Calculated properties

crystal & symmetry & system & method & remark & result \\
\hline
LaAu2ZnAl & - & (100) film, about 8 Å thick, with Ge for the outermost Al & r2SCAN & - & work function 3.6 eV \\
Pb5Sn2Se2Te5 & Cm & Ga substituting for Sn (next to 3 Se and 3 Te), 1 in 6 & optB88-vdW & doubtful: it includes the strain energy of another functional's geometry & substitution energy 0.6 eV \\
In7P2As4Sb & Cm & gallium at the indium position (site 7 of 7), 1 in every 21 substituted & LDA & - & computed gap between filled and empty levels 0.000 eV \\
AgCrTe2 & R-3m & - & r2SCAN+rVV10 & - & density of states within about 0.2 eV of the Fermi level 0.095 states/eV per atom; spin polarisation near the Fermi level 86.44 %; largest spin moment on one atom 3.278 μB \\
monoclinic tantalum(IV) telluride & C2/m & phosphorus at the tellurium position (site 2 of 3), 1 in every 18 substituted & HSE06+D3(BJ) & doubtful: the cells may differ in a second way, such as a distortion that only some of them made, so their differences needn't come from the stated change & density of states within about 0.4 eV of the Fermi level 0.272 states/eV per atom \\
Pd4NiIn5 & P4/mmm & (101) surface, 12.6 Å film & r2SCAN+rVV10 & - & work function 4.5 eV \\
Ca3UO6 & R-3 & Sc substituting for Ca, 1 in 12 & PBEsol & - & net spin moment of the cell 1 μB; largest spin moment on one atom 0.227 μB \\
Si2SSe3 & Cm & Sb substituting for Se (site 3 of 3), 1 in 18 & r2SCAN+D3(BJ) & - & net spin moment of the cell 1 μB; largest spin moment on one atom 0.330 μB \\